DFT results

When B4PAsSb2 in Pmm2 is calculated with GGA-PBEsol, the lowest optical phonon at the zone centre (negative if imaginary) is 107.2 cm⁻¹.
When Sn2PbBeTe4 in P2/m is calculated with GGA-PBEsol, the lowest optical phonon at the zone centre (negative if imaginary) is -197.7 cm⁻¹.
We ran MACE-MPA-0 (machine-learned potential) on Zn3Sr2 in Immm and found that its lowest optical phonon at the zone centre (negative if imaginary) is 52.82 cm⁻¹.
We ran GGA-PBEsol on Al3NP2 in P63mc (at 2.5 GPa) and found that its lowest optical phonon at the zone centre (negative if imaginary) is 53.54 cm⁻¹.